Computed values

* Fe6GaV (P4/mmm), aluminum incorporated on the gallium sublattice (Al_Ga), 1 in 4: r2SCAN+rVV10 (remark: doubtful) substitution energy -0.22 eV
* AlCuSe2 (P4_2/m), zinc incorporated on the copper sublattice (Zn_Cu), 1 in 8: r2SCAN (remark: doubtful: the cell's symmetry or starting geometry may have kept it from a lower structure) substitution energy 1.06 eV
* K2Ca2PAs (P4mm), Si substituting for As, 1 in 4: HSE06 (remark: doubtful: it includes the strain energy of another functional's geometry) substitution energy 3.28 eV
* AlAsGa3N3 (Pm), mercury incorporated on the gallium sublattice (Hg_Ga) (site 4 of 6), 1 in 12: r2SCAN (remark: doubtful) substitution energy 1.42 eV
* GaN2SZr4 (P-6m2), bismuth incorporated on the zirconium sublattice (Bi_Zr) (site 2 of 2), 1 in 16: r2SCAN+SOC (remark: doubtful) substitution energy 3.55 eV
* TiPdGe (P-62m), Pb substituting for Pd, 1 in 9: PBEsol substitution energy 3.43 eV
* La2Pd3Sn4Zn (C222), germanium incorporated on the tin sublattice (Ge_Sn) (site 1 of 3), 1 in 12: r2SCAN substitution energy 0.16 eV
* AsSbU (P4/nmm), silicon incorporated on the arsenic sublattice (Si_As), 1 in 8: LDA (remark: doubtful: it includes the strain energy of another functional's geometry) substitution energy 1.45 eV
* NiO4W (P2/c), aluminum incorporated on the nickel sublattice (Al_Ni), 1 in 4: r2SCAN (remark: not the ground state; doubtful) substitution energy -3.73 eV
* Hf4ZnGa (P4/mcc), Si substituting for Ga, 1 in 4: vdW-DF3-opt1 (remark: doubtful: it includes the strain energy of another functional's geometry) substitution energy -0.90 eV
* AgIn5S4Se4 (P-42m), P substituting for Se, 1 in 8: r2SCAN+D3(BJ)-ATM (remark: doubtful: it includes the strain energy of another functional's geometry) substitution energy 1.73 eV
* stannite Cu2SiTe4Zn (I-42m), tin incorporated on the tellurium sublattice (Sn_Te), 1 in 16: PET-OMAD-S (machine-learned potential) substitution energy 1.42 eV
* Mo7V (R-3m), hafnium incorporated on the vanadium sublattice (Hf_V), 1 in 4: PET-OMat-S (machine-learned potential) substitution energy 0.16 eV
* monoclinic CsRbAuP (P21/m, monoclinic), K-on-Rb substitution, 1 in 8: HSE06 substitution energy -0.03 eV
* InB2P2As (P3m1), Sb substituting for As, 1 in 4: r2SCAN substitution energy 0.76 eV
* Au5InGe (P4/mmm), Zn substituting for In, 1 in 4: r2SCAN+SOC (remark: doubtful: it includes the strain energy of another functional's geometry) substitution energy 0.07 eV
* HfSe3Te3Zr2 (P3m1), bismuth incorporated on the tellurium sublattice (Bi_Te) (site 3 of 3), 1 in 12: rev-vdW-DF2 (remark: doubtful: it includes the strain energy of another functional's geometry) substitution energy 1.52 eV
* AlGa2N4Sc (Cmmm), titanium incorporated on the gallium sublattice (Ti_Ga), 1 in 8: SevenNet-l3i5 (machine-learned potential) substitution energy -3.10 eV
* MnCo2Sn (Fm-3m), Mg substituting for Sn, 1 in 8: r2SCAN+rVV10 substitution energy 1.33 eV
* Pd6Cu2Ge (C2/m), Bi substituting for Ge, 1 in 4: r2SCAN substitution energy 1.04 eV
* AlAs4In3 (Amm2), gallium incorporated on the indium sublattice (Ga_In) (site 1 of 2), 1 in 12: r2SCAN+rVV10+SOC (remark: doubtful: it includes the strain energy of another functional's geometry) substitution energy -0.08 eV
* O2RbYb (R-3m), nitrogen incorporated on the oxygen sublattice (N_O), 1 in 14: PBEsol substitution energy 4.80 eV
* Al9BaNi2 (P6/mmm), zinc incorporated on the aluminum sublattice (Zn_Al) (2-fold site), 1 in 18: r2SCAN substitution energy -0.01 eV
* Mg2Hg2ZnS5 (Cm), As substituting for S (next to 2 Hg, 1 Mg and 1 Zn), 1 in 15: PET-OMat-S (machine-learned potential) substitution energy 1.82 eV
* Hf4O (Pm-3m), zirconium incorporated on the hafnium sublattice (Zr_Hf) (14-fold site), 1 in 32: r2SCAN substitution energy -0.12 eV
* AgRbSe2Zn (C2/m), lead incorporated on the silver sublattice (Pb_Ag), 1 in 6: HSE06 (remark: doubtful: it includes the strain energy of another functional's geometry) substitution energy 1.06 eV
* GeSi3 (P3m1), B substituting for Si (site 3 of 6), 1 in 24: PBEsol substitution energy 0.70 eV
* Bi2O7Pt2 pyrochlore, aluminum incorporated on the platinum sublattice (Al_Pt), 1 in 8: r2SCAN substitution energy -5.93 eV
* Cl12Sc7 (R-3), yttrium incorporated on the scandium sublattice (Y_Sc) (6-fold site), 1 in 14: SevenNet-0 (machine-learned potential) substitution energy -0.27 eV
* L12 NbRu3, rhenium incorporated on the niobium sublattice (Re_Nb), 1 in 8: HSE06 (remark: doubtful) substitution energy 0.74 eV
* Al3Cu3Ni2 (P-62m), zinc incorporated on the aluminum sublattice (Zn_Al), 1 in 9: r2SCAN+SOC (remark: doubtful: it includes the strain energy of another functional's geometry) substitution energy 0.75 eV
* As2Ga3InN2 (Pm), selenium incorporated on the arsenic sublattice (Se_As) (next to 3 Ga and 1 In), 1 in 8: HSE06 (remark: doubtful: it includes the strain energy of another functional's geometry) substitution energy -0.59 eV